{"formula": "SrCaH4", "sg": "Pmn21", "xc": "SevenNet-l3i5 (machine-learned potential)", "remark": "without LO-TO splitting", "top zone-centre optical mode [1/cm]": 1121}
{"formula": "cubic cobalt monofluoride", "sg": "Fm-3m", "case": "at 10 gigapascals", "xc": "DFT-LDA", "mean carrier speed at the Fermi energy [10⁵ m/s]": 1.625, "spin polarisation of the electronic states near the Fermi level [%]": -96.58, "highest spin moment of any atom [μB]": 2.021}